{"compound": "Al6ZnMn2Sb6Te3", "space_group": "R3, No. 146", "method": "r²SCAN+rVV10", "ferromagnetic stabilization energy relative to the lowest competing magnetic order [meV per magnetic atom]": -48}
{"compound": "Fe6GeTe6S2", "space_group": "C222, No. 21", "method": "DFT-r2SCAN", "ferromagnetic stabilization energy relative to the lowest competing magnetic order [meV per magnetic atom]": -263}
{"compound": "VPt3", "space_group": "P63/mmc", "method": "DFT-r2SCAN", "ferromagnetic stabilization energy relative to the lowest competing magnetic order [meV per magnetic atom]": -8}
{"compound": "Nb3TaNi4Sb4O24", "space_group": "P2, No. 3", "method": "r²SCAN+U", "ferromagnetic stabilization energy relative to the lowest competing magnetic order [meV per magnetic atom]": -5}
{"compound": "Ni2O3", "space_group": "R-3", "method": "r²SCAN+U", "ferromagnetic stabilization energy relative to the lowest competing magnetic order [meV per magnetic atom]": 4}
{"compound": "GdLuO3", "space_group": "R-3", "method": "DFT-r2SCAN", "ferromagnetic stabilization energy relative to the lowest competing magnetic order [meV per magnetic atom]": -3}
{"compound": "MoInO3", "space_group": "R3c, No. 161", "method": "r²SCAN+U", "remark": "the magnetic order is undecided", "ferromagnetic stabilization energy relative to the lowest competing magnetic order [meV per magnetic atom]": 0.0}
{"compound": "GaFeBi2O6", "space_group": "Pc, No. 7", "method": "r²SCAN+U", "ferromagnetic stabilization energy relative to the lowest competing magnetic order [meV per magnetic atom]": -153}
{"compound": "zinc-blende CoSe", "method": "DFT-r2SCAN", "ferromagnetic stabilization energy relative to the lowest competing magnetic order [meV per magnetic atom]": -198}
{"compound": "GaMn3Ti3Ge2", "space_group": "P-62m, No. 189", "method": "DFT-r2SCAN", "ferromagnetic stabilization energy relative to the lowest competing magnetic order [meV per magnetic atom]": 137}
{"compound": "CoCuO2", "space_group": "C2/m, No. 12", "method": "r²SCAN+U", "ferromagnetic stabilization energy relative to the lowest competing magnetic order [meV per magnetic atom]": -87}
{"compound": "TlPbCo2GeO4(PO4)", "space_group": "P21", "method": "r²SCAN+U", "ferromagnetic stabilization energy relative to the lowest competing magnetic order [meV per magnetic atom]": -2}